TiO$_{2}$ glass, reaction Ti-O + NH3 → Ti-NH2 + H-O of one molecule with one Ti-O bond, one bond selected for low E$_{TS}$, r = 1.92 Å, CN(attacked Ti) = 5 O, CN(leaving O) = 3 Ti, θ(Ti–O–Ti) = 105° and 114° relative to the bond
functional: PBE0-D3(BJ) on r2SCAN+rVV10 geometries
remark: not checked against measurements; a learned potential made the glass; other bonds change too; the search is unsure in glasses with a metal
energy of the pre-reaction complex relative to the gas-phase molecule and the bare glass: -0.59 eV

Ge-doped Cu(111) (one substitutional dopant, site 4.1 Å below the surface)
functional: rev-vdW-DF2
Ge height above the topmost atoms of the clean surface: -4.14 angstrom
displacement Δr of Ge from its nominal lattice site: 0.01 angstrom
Ge–Cu nearest-neighbour distance: 2.57 angstrom
Bader charge on Ge: 0.03 e
maximum displacement of the host atoms: 0.03 angstrom

amorphous SiO2 with 4.1 OH per nm², reaction O-H* + MoOCl4 → O-MoOCl3* + HCl at a full inhibitor layer of bis(dimethylamino)dimethylsilane (bound by SiMe2(NMe2)2 + H* → SiC4H12N* + C2H7N; 2.1 per nm²), less one molecule per cell,, 1.45 nm² cell, gas at 10 Pa
functional: transition-state theory on optB88-vdW//r2SCAN+rVV10
remark: not checked against measurements; one patch of a glass that a learned potential made; the reference layer relaxed to a lower form; the slab has a lower form; with estimated vibrations
base-10 logarithm of the reverse rate coefficient in s⁻¹ at 400 °C: 8.5
Arrhenius activation energy of the gaseous product's desorption step, 400 °C: 0.34 eV
log10 k in s⁻¹ for the product desorption step at 400 °C: 13.1
decadic logarithm of the reaction probability per incident molecule at 400 °C: -4.6

amorphous multicomponent oxide with In, Ga and Zn cations in a mole ratio of 1:1:4, O atom (neighbours Zn at 1.92 Å (which has 4 O), Zn at 2.01 Å (4 O), In at 2.18 Å (4 O), In at 2.21 Å (6 O); 3.31 Å from the defect) at an O vacancy (charge +1; the missing O was bonded to 2 In and 2 Zn; nearest metals In at 1.7 Å, Zn at 2.0 Å, Zn at 2.3 Å, Ga at 3.0 Å and In at 3.1 Å)
functional: HSE06 on r2SCAN geometries
remark: not checked against measurements; a learned potential made the glass; this form is never the stable one in HSE06
contact hyperfine parameter for O-17: -42.4 MHz
¹⁷O HFC tensor principal value of least magnitude: -32.8 MHz
¹⁷O hyperfine principal value (intermediate in magnitude): -32.9 MHz
oxygen-17 principal hyperfine parameter A of largest magnitude: -61.5 MHz

bixbyite In2O3 [Ia-3], C on O's site next to interstitial H, charge +1, atom: O with 1 C at 1.50 Å and 2 In at 2.19 to 2.21 Å, 1.5 Å from the defect
functional: PBEsol ΔSCF on r2SCAN geometries
remark: such values missed their lab check
O 1s core-electron binding energy shift (ΔCEBE) relative to the pristine lattice: 1.29 eV

the reaction Ti(NH)Cl2* → Ti(NH)Cl* + Cl* on N/Ti-terminated TiN(100)
functional: r2SCAN+rVV10//rev-vdW-DF2
remark: this method puts whole depositions too far uphill
surface reaction energy ΔE, each adsorbate in its own cell: 0.87 eV

layered hexagonal (held flat) AlN with compensating vacancies on 2.08% of the cation sites and compensating vacancies on 2.08% of the N sites, stress-free, Al47N47 cell
functional: r2SCAN
cell length a: 3.302 angstrom
lattice parameter c: 4.137 angstrom

reaction cyclo[CH2CH2CH2CH2CHCH]* → cyclo[CH2CH2CH2CHCHCH]* + H* on Al-terminated γ-TiAl(110)
functional: harmonic transition-state theory on RPBE//rev-vdW-DF2
remark: the reactant is unbound in this method, so this means little
log10(k$_{1}$/s⁻¹), forward step, T = 200 °C: -1.4
log10(k$_{1}$/s⁻¹), forward step, T = 300 °C: 1.0
log10(k$_{1}$/s⁻¹), forward step, T = 400 °C: 2.7